Computed values

Formula  System  Theory  Remark  Core-level In 3d binding-energy shift (relative to its element's mean in the defect-free film) [eV]
low-density a-InGaZnO₄ (ρ = 4.75 g/cm³)  In atom (with a share of the trapped electrons; neighbours O at 2.14, 2.19, 2.19 and 2.36 Å; nearest metal Ga at 2.74 Å; 3.66 Å from the defect) at interstitial H (charge -1; as a hydroxyl; nearest metals In at 2.7 Å, In at 2.8 Å, In at 2.8 Å, Ga at 2.8 Å and Ga at 2.9 Å)  HSE06 ΔSCF on r2SCAN geometries  not checked against measurements; a learned potential made the glass; it may ionize in a larger cell; metals trap two of the electrons, and in HSE06 such forms are almost never as stable as charge +1; includes a lasting rearrangement of the glass; without the cell's charged background, about 0.2 eV higher per unit of positive charge  -0.58